The reaction Zr* + F* + HBr(g) → ZrBr* + HF(g) at a top Zr atom (originally bonded to 6 F) on (1̄11)-oriented β-ZrF₄ surface (1.80 nm² surface cell) was studied in HSE06-D3(BJ)//r2SCAN+rVV10 (remark: not checked against measurements), where its ΔE of ligand uptake equals 0.17 eV.
Within ωB97M-V//r2SCAN+rVV10, the reaction Mg* + Cl* + Hacnac(g) → Mg(acnac)* + HCl(g) (acnac = 4-iminopent-2-en-2-olate) at a top Mg atom (originally bonded to 5 Cl) on (101̄4) facet of MgCl₂ (1.56 nm² surface cell) (remark: not checked against measurements) is found to have a ΔE of ligand uptake of -0.02 eV.
The reaction AlH* + F* + H2(g) → AlH2* + HF(g) at the added Al atom (originally bonded to 5 F) on α-AlF₃(011̄2) plus one AlF₃ unit (1.92 nm² surface cell) was studied in r2SCAN+rVV10 (remark: not checked against measurements; a state may be metastable), where its ΔE of ligand uptake equals 2.33 eV.
Within HSE06-D3(BJ)//r2SCAN+rVV10, the reaction InH2* + F* + SiH4(g) → InH3* + SiH3F(g) at a top In atom (originally bonded to 6 F) on (011̄2) facet of InF₃ (1.17 nm² surface cell) (remark: not checked against measurements; a state may be metastable) is found to have a ΔE of ligand uptake of -0.10 eV.
Within RPBE//r2SCAN+rVV10, the reaction In(CH3)2* + F* + Al(CH3)3(g) → In(CH3)3* + AlF(CH3)2(g) at a top In atom (originally bonded to 3 O and 3 F) on fluorinated bixbyite In₂O₃(111) with 3.4 F/nm² (1.78 nm² surface cell) (remark: not checked against measurements; a state may be metastable) is found to have a ΔE of ligand uptake of 0.08 eV.
Within ωB97M-V//r2SCAN+rVV10, the reaction Hf* + Hacnac(g) → Hf(acnac)* + H* (on O) (acnac = 4-iminopent-2-en-2-olate) at a top Hf atom (originally bonded to 5 O) on bare amorphous HfO2 (1.19 nm² cell) (remark: not checked against measurements; one patch of a glass that a learned potential made) is found to have a ΔE of ligand uptake of -3.18 eV.
Within rev-vdW-DF2//r2SCAN+rVV10, the reaction Sc* + F* + Ga(NMe2)3(g) → Sc(NMe2)* + GaF(NMe2)2(g) at a top Sc atom (originally bonded to 5 F) on ScF₃(100) surface at its five-coordinated site (1.62 nm² surface cell) (remark: not checked against measurements; a state may be metastable) is found to have a ΔE of ligand uptake of 0.47 eV.
The reaction Ga* + F* + Htfac(g) → Ga(tfac)* + HF(g) (tfac = trifluoroacetylacetonate) at a top Ga atom (originally bonded to 3 F and 2 O) on fluorinated β-Ga₂O₃(010), θ(F) = 11.6 nm⁻² (1.37 nm² surface cell) was studied in HSE06-D3(BJ)//r2SCAN+rVV10 (remark: not checked against measurements; a state may be metastable; the surface is metastable, as it has a lower form), where its ΔE of ligand uptake equals -0.79 eV.